Task: estimate the the study of a defect in DD-RSH-CAM (with r2SCAN+rVV10's lattice and size correction) result for the point defect V_F in NH4RbCd2F6 (Pmn21).
Answer: anion vacancy's donor level below the conduction-band bottom, by DD-RSH-CAM 2.12 eV, defect's acceptor level by DD-RSH-CAM, above the valence-band top 7.00 eV and defect's deepest level by DD-RSH-CAM, from the nearer band edge 2.12 eV